Computed values

HSE06 gives Al5AuMoTi (Pmm2) a density of states within about 0.2 eV of the Fermi energy of 0.333 states/eV per atom, an isotropic shear modulus μ (Hill approximation) of 81.07 GPa, a VRH-averaged elastic modulus E of 203.5 GPa, a polycrystalline Poisson's ratio ν (Hill average) of 0.255, a polycrystalline P-wave velocity of 6.201 km/s and a transverse sound velocity vt of the polycrystalline aggregate of 3.556 km/s. LDA gives MnLaSb2 (P4/nmm) a density of states within about 0.2 eV of the Fermi energy of 1.010 states/eV per atom and a largest atomic spin magnetic moment of 3.025 Bohr magnetons. r2SCAN gives Cr3Ni2 (P4/mmm) (remark: doubtful) a density of states within about 0.2 eV of the Fermi energy of 0.924 states/eV per atom, a spin polarization around the Fermi energy of 81.80 %, an isotropic shear modulus μ (Hill approximation) of 90.88 GPa, a VRH-averaged elastic modulus E of 228.5 GPa, an elastic stiffness c11 of 238.0 GPa and an elastic stiffness c12 of 122.2 GPa. HSE06 gives PbHg4Te5 (R-3m) (remark: doubtful) a density of states within about 0.2 eV of the Fermi energy of 0.351 states/eV per atom. HSE06 gives InAlMn2N (P4/mmm) a density of states within about 0.2 eV of the Fermi energy of 0.265 states/eV per atom, a spin polarization around the Fermi energy of -27.66 % and a largest atomic spin magnetic moment of 3.788 Bohr magnetons. AM05 predicts that Hf3Nb2C3N2 (I4/mmm) has a density of states within about 0.2 eV of the Fermi energy of 0.327 states/eV per atom. PBEsol predicts that BiSnInAg3 (R3) (+1.5% [0001]/[1-100] shear strain) has a density of states within about 0.2 eV of the Fermi energy of 0.362 states/eV per atom. PBEsol predicts that LaCo2Zn2 (I4/mmm) (on the lattice of LaPt2Zn2) has a density of states within about 0.2 eV of the Fermi energy of 1.322 states/eV per atom, a spin polarization around the Fermi energy of -55.45 %, an isotropic shear modulus μ (Hill approximation) of 20.33 GPa, a VRH-averaged elastic modulus E of 50.60 GPa, an elastic stiffness c11 of 55.60 GPa and an elastic stiffness c12 of 21.11 GPa. r2SCAN gives TcCa2O4 (I4/mmm) a density of states within about 0.2 eV of the Fermi energy of 0.284 states/eV per atom. WC gives GaMnPd2 (Fm-3m) a density of states within about 0.2 eV of the Fermi energy of 0.463 states/eV per atom, an average vF of 6.867 10⁵ m/s, a spin polarization around the Fermi energy of -18.65 % and a largest atomic spin magnetic moment of 4.155 Bohr magnetons. WC gives Zr2Ni4ZnAl (P-3m1) a density of states within about 0.2 eV of the Fermi energy of 0.697 states/eV per atom. BEEF-vdW gives AlNi4Y2Si3 (P-4m2) (biaxially strained by -0.8% in the (001) plane) (remark: doubtful) a density of states within about 0.2 eV of the Fermi energy of 0.559 states/eV per atom.